Calculated properties

compound & symmetry & functional & Drude plasma frequency [eV] & v_F,rms [×10⁵ m/s] & resistivity–mean free path product (ρλ) [×10⁻¹⁶ Ω m²] & lowest plasma frequency ω_p [eV] & ħω_p (max) [eV] & best-axis ρλ [×10⁻¹⁶ Ω m²] \\
\hline
Th2CoB10 & Pbam & DFT (r2SCAN) & 3.41 & 5.00 & 22.1 & 2.53 & 4.10 & 15.4 \\